First-principles data

[r2SCAN+U+rVV10 shifted to the HSE06 gap] Br8 Li1 Mn2 Rb3 (P3̄m1, #164): real part of the refractive index at 589 nm with the electric field perpendicular to c = 1.74, n (E ∥ c, λ = 589 nm) = 1.77
[r2SCAN+rVV10 shifted to the HSE06 gap] Cl1 K1 Pa1 Te2 (P2₁/m, #11): n_a(589 nm) = 2.13, refractive index at 589 nm normal to the ab plane = 2.31, n_b(589 nm) = 2.52